First-principles data

We ran ωB97M-V/C-PCM//B3LYP-D4 with no outer waters and a literature proton hydration energy on the formation of neutral [Ag(C<sub>2</sub>H<sub>8</sub>N<sub>2</sub>)(OH)] plus H<sub>2</sub>O and H⁺ from the [Ag(C<sub>2</sub>H<sub>8</sub>N<sub>2</sub>)(H<sub>2</sub>O)<sub>2</sub>]⁺ cation in water (ligand, in any protonation state: ethylenediamine) (remark: the same calculation in ωB97M-V/SMD missed its lab check) and found that its pKa at 25 °C is 13.5.